First-principles data

compound	space group	method	result
MgAg2Ga2	C2/m	DFT-r2SCAN	Mg-site V_zz -0.63 ×10²¹ V/m²; electric field gradient asymmetry η at the magnesium nucleus 0.07; magnitude of the Mg quadrupole coupling constant 3.03 MHz; highest nuclear quadrupole resonance frequency of magnesium 0.908 MHz; Ag-site V_zz -3.70 ×10²¹ V/m²; electric field gradient asymmetry η at the silver nucleus 0.05
NiGa2SnO6	R3	r²SCAN+U	Ni-site V_zz 0.00 ×10²¹ V/m²; Sn-site V_zz 3.88 ×10²¹ V/m²; electric field gradient asymmetry η at the tin nucleus 0.00
Ba2Pd2Al3	C2/m	DFT-r2SCAN	Ba-site V_zz -22.1 ×10²¹ V/m²; electric field gradient asymmetry η at the barium nucleus 0.52; magnitude of the Ba quadrupole coupling constant 126 MHz; highest nuclear quadrupole resonance frequency of barium 66.0 MHz; Pd-site V_zz 8.68 ×10²¹ V/m²; electric field gradient asymmetry η at the palladium nucleus 0.54
VFeRu	P-3m1	DFT-r2SCAN	V-site V_zz 0.53 ×10²¹ V/m²; electric field gradient asymmetry η at the vanadium nucleus 0.00; magnitude of the V quadrupole coupling constant 0.661 MHz; highest nuclear quadrupole resonance frequency of vanadium 0.142 MHz; Ru-site V_zz 2.50 ×10²¹ V/m²; electric field gradient asymmetry η at the ruthenium nucleus 0.00
YFe2AsN	Cmcm	DFT-r2SCAN	Y-site V_zz 5.20 ×10²¹ V/m²; electric field gradient asymmetry η at the yttrium nucleus 0.29; Fe-site V_zz -1.21 ×10²¹ V/m²; electric field gradient asymmetry η at the iron nucleus 0.38; As-site V_zz 0.14 ×10²¹ V/m²; electric field gradient asymmetry η at the arsenic nucleus 0.15
V6SnSi	Pm-3	DFT-r2SCAN	V-site V_zz 1.77 ×10²¹ V/m²; electric field gradient asymmetry η at the vanadium nucleus 0.88; magnitude of the V quadrupole coupling constant 2.23 MHz; highest nuclear quadrupole resonance frequency of vanadium 0.438 MHz; Sn-site V_zz 0.00 ×10²¹ V/m²; Si-site V_zz 0.00 ×10²¹ V/m²
Zr5C3N2	R-3m	DFT-r2SCAN	N-site V_zz -0.56 ×10²¹ V/m²; electric field gradient asymmetry η at the nitrogen nucleus 0.00; magnitude of the N quadrupole coupling constant 0.275 MHz; highest nuclear quadrupole resonance frequency of nitrogen 0.206 MHz
La8CoRh2Cu	P2/m	DFT-r2SCAN	Co-site V_zz -8.63 ×10²¹ V/m²; electric field gradient asymmetry η at the cobalt nucleus 0.30; magnitude of the Co quadrupole coupling constant 87.6 MHz; highest nuclear quadrupole resonance frequency of cobalt 18.6 MHz; Rh-site V_zz -10.4 ×10²¹ V/m²; electric field gradient asymmetry η at the rhodium nucleus 0.96